compound, system, method, remark, "log10(k_rev/s⁻¹) at 300 °C, per site at unit coverages"
H2O* dissociation to OH* + H* on Cl/Mo(110) with 8.9 Cl atoms/nm², supercell area of 1.12 nm², harmonic transition-state theory on rev-vdW-DF2, "this method missed its lab check on clean surfaces' barriers; the layer rearranges into a higher form than its reference, and a lower one may exist; the barrier may be too high, as the path starts above the reactants' lowest state", -0.9